Calculated properties

Hf₂SnSiO₈ (Pm, monoclinic) by DFT (PBEsol) (remark: doubtful: the cell and its end members may not have kept one structure) -> mixing enthalpy with respect to Pmn21 HfSnO₄ and Pmn21 HfSiO₄ 19.49 meV atom⁻¹